Computed values

Compound  Space group  Case  lab value  Theory  Remark  Result
C$_{2}$SiTa  No. 156  Nb incorporated on the Ta sublattice (site 1 of 4), 1/12 substitution  -  PBE  doubtful: the average over energy may be far from the value at the Fermi level itself, and can even change the other way  density of states N(E) averaged over approximately E$_{F}$ ± 0.4 eV 0.244 states/eV per atom
pyrochlore Y2Ge2O7  Fd-3m  Al substituting for Ge, 1 in 8  -  r2SCAN  doubtful  total spin magnetic moment of the cell 0.000 μ_B; largest on-site spin moment 0.000 μ_B
ordered Sn$_{0.75}$Ge$_{0.25}$S$_{0.125}$Se$_{0.625}$Te$_{0.25}$  No. 6  -  -  rev-vdW-DF2  -  cell volume per atom 27.3 Å³/atom
SrAg2  Imma  (110) surface, 4.1 Å film  -  PBE  -  surface energy 0.67 J m-2
FeB-type titanium monosilicide  No. 62  -  formation enthalpy -164.6 kJ/mol (298 K)  PBE  -  enthalpy of formation -0.77 eV atom⁻¹
(001) fcc indium metal surface  -  16.8 Å thick film  In (I4/mmm): mean surface energy 0.63 J/m² (generally measured just below melting point)  PET-OMat-S (machine-learned potential)  -  surface energy 0.30 J m-2
OsPTi  No. 157  neutral P vacancy (next to 6 Os and 3 Ti), 27 atoms per supercell  -  PBE  -  density of states N(E) averaged over approximately E$_{F}$ ± 0.4 eV 0.522 states/eV per atom
TiSiO4  Cmmm  (100) surface, 9.4 Å film  -  HSE06  -  ionization energy 8.58 eV
TiCoSi4  Amm2  -  -  PBEsol  -  calculated VBM–CBM gap 0.00 eV
(11$\bar{2}$0) ordered AlP$_{0.5}$As$_{0.25}$Sb$_{0.25}$ surface  No. 160  8.1 Å thick film  -  r2SCAN  -  surface energy 0.75 J m-2
(010) MoN$_{2}$Ti$_{3}$ surface  No. 44  6.2 Å thick film  -  PBEsol  -  WF 3.61 eV
hafnium germanate  No. 22  -  -  PBE  -  density ρ 6.913 g/cm³; avg. NN distance r$_{NN}$ 1.950 Å; mean separation ⟨d⟩ between hafnium and its 6 closest neighbors 2.070 Å